First-principles data

| Crystal | Space group | System | Theory | Remark | Average nearest-neighbor outward relaxation at the defect site [Å] | Largest host-atom relaxation distance [Å] |
|---|---|---|---|---|---|---|
| orthorhombic Fe₂Pt₃Ni₃ | Pmmm, #47 | neutral Pt antisite on the Ni site (site 3 of 3), 32-atom cell | r2SCAN | - | 0.039 | 0.066 |
| orthorhombic GeSi₇ | Pmn2₁, #31 | neutral missing Si atom (site 7 of 7), 32-atom cell | r2SCAN | - | -0.544 | 1.830 |
| tetragonal Pt₂CuZn | I4/mmm, #139 | neutral Zn antisite on the Pt site, 32-atom cell | r2SCAN | - | -0.016 | 0.082 |
| Sr2ZrTiO6 | I4/m | neutral O vacancy (4-fold site), 30-atom cell | r2SCAN | - | 0.054 | 0.117 |
| Ru5Si3 | P63/mcm | neutral Si-on-Ru antisite (14-fold site), 32-atom cell | r2SCAN | - | -0.024 | 0.405 |
| tetragonal RhCo₅Pt₂ | I4/mmm, #139 | neutral Pt antisite on the Co site (next to 8 Co and 4 Pt), 32-atom cell | PBEsol | - | 0.057 | 0.062 |
| In6AlP3As4 | Cm | neutral Al-on-As antisite (site 3 of 4), 42-atom cell | r2SCAN | - | 0.098 | 0.120 |
| trigonal Al₄AsSb₃ | P3m1, #156 | neutral Sb antisite on the As site, 72-atom cell | r2SCAN | - | 0.141 | 0.162 |
| rhombohedral Ca₂Pt₃Cu | R3̄m, #166 | neutral Ca antisite on the Pt site, 24-atom cell | r2SCAN | - | 0.087 | 0.152 |
| HfZr2N2O3 | Cm | neutral N vacancy (site 3 of 4), 32-atom cell | r2SCAN | - | 0.035 | 0.126 |
| monoclinic Sn₃TeSe₃ | P2₁/m, #11 | neutral Se antisite on the Te site, 28-atom cell | r2SCAN | - | -0.034 | 0.104 |
| triclinic SnGeSi₈ | P1, #1 | neutral missing Si atom (site 2 of 8), 30-atom cell | r2SCAN | - | -0.564 | 2.152 |
| cubic Mn₃Fe₈Si₅ | Pm3̄m, #221 | neutral Si antisite on the Fe site, 32-atom cell | r2SCAN | doubtful | 0.012 | 0.178 |
| rhombohedral Fe₄GaGe₃ | R3, #146 | neutral missing Ga atom, 32-atom cell | PBEsol | - | -0.045 | 0.126 |
| hexagonal HfZrAsP | P6̄m2, #187 | neutral missing Hf atom, 32-atom cell | r2SCAN | - | -0.038 | 0.082 |
| cubic HfTiMoNi | F4̄3m, #216 | neutral missing Hf atom, 32-atom cell | r2SCAN | - | -0.081 | 0.189 |
| In3Ga3N4As2 | Cm | neutral In-on-Ga antisite (next to 4 N), 36-atom cell | r2SCAN | - | 0.167 | 0.187 |
| monoclinic Zn₂Si₃O₈ | C2/m, #12 | neutral missing O atom (next to 3 Si and 1 Zn), 39-atom cell | HSE06 | - | -0.132 | 0.643 |
| Ga4Al4NP7 | Cm | neutral P vacancy (site 3 of 7), 32-atom cell | r2SCAN | - | -0.118 | 0.457 |
| Sc2CuGa2 | C2/m | neutral Cu-on-Sc antisite (10-fold site), 30-atom cell | r2SCAN | - | -0.015 | 0.121 |
| tetragonal RbScF₂Cl₂ | P4/mmm, #123 | neutral missing Rb atom, 24-atom cell | r2SCAN | - | 0.060 | 0.066 |
| cubic W₇Mo | Im3̄m, #229 | neutral missing Mo atom, 32-atom cell | r2SCAN | - | -0.023 | 0.028 |
| Ga4Al2AsSb5 | P1 | neutral Sb vacancy (site 5 of 5), 36-atom cell | r2SCAN | - | -0.278 | 0.668 |
| triclinic V₂OF₄ | P1̄, #2 | neutral missing O atom, 28-atom cell | HSE06 | - | 0.207 | 0.227 |